Simulation summary

When oxygen-vacancy–hydrogen complex near the amorphous SiO2/amorphous InGaZnO4 interface (model no. 2) (3.4 Å into the a-InGaZnO4 from interface 2) is calculated with DFT (r2SCAN) (remark: one site in one model; includes a wider rearrangement of the stack; a lower structure may be missing; the passivant doesn't stay bonded at the defect; binding against interstitial H probably comes from the glass's unlike sites, not an attraction; its depth differs with its charge; not checked against measurements), the hydrogen binding energy with respect to interstitial H 5.0 Å into amorphous InGaZnO4 (positive = bound), Fermi level in the middle of the amorphous InGaZnO4 band gap is 0.35 eV.